Simulation summary

When NiPd4In (C2/m) is calculated with DFT-r2SCAN, the nearest neighbours (Ni–Pd) is 2.73 Å, the nearest neighbours (Pd–In) is 2.73 Å and the nearest neighbours (Pd–Pd) is 2.73 Å.